DFT results

| compound | case | functional | remark | result |
|---|---|---|---|---|
| V_O near the HfO2/Si(001) interface | interface 1: HfO2/top Si(001) face, depth into amorphous HfO2: 3.8 Å, site coordination: 4 Hf | HSE06 | one site in one model; this method missed its lab check | isotropic part of the 177Hf hyperfine tensor at the atom with the largest spin, charge state +1 46.0 MHz |
| missing O atom with 2 H atoms added, near the boundary of amorphous HfO2 on amorphous In2O3 | 5.4 Å deep in a-HfO2, measured from interface 1 | HSE06 | one site in one model; this method missed its lab check | isotropic part of the 177Hf hyperfine tensor at the atom with the largest spin, charge state +1 595.4 MHz |
| V_O defect in the interface region of a-HfO2 on a-Al2O3 | at a depth of 1.0 Å in amorphous Al2O3 from interface 2, with 2 Al and 1 Hf nearest neighbors | HSE06 | one site in one model; this method missed its lab check | isotropic part of the 177Hf hyperfine tensor at the atom with the largest spin, charge state +1 285.8 MHz |
| an O vacancy near the interface of HfO2/SiO2 on Si(001) | 1.6 Å into the amorphous HfO2 from interface 2, the first interface of SiO2 with HfO2, at a site bonded to 3 Hf | HSE06 | one site in one model; this method missed its lab check | isotropic part of the 177Hf hyperfine tensor at the atom with the largest spin, charge state +1 346.9 MHz |
| hydrogen interstitial near the heterointerface of an amorphous HfO2 film on amorphous SiO2 | 0.8 Å deep in the amorphous SiO2 measured from interface #1, number of bonds: 1 to O for charge +1 e, 1 to Hf for charge -1 e | HSE06 | one site in one model; the H stays a proton, with its electrons on the stack's own atoms; this method missed its lab check | isotropic part of the 177Hf hyperfine tensor at the atom with the largest spin, charge state 0 244.4 MHz |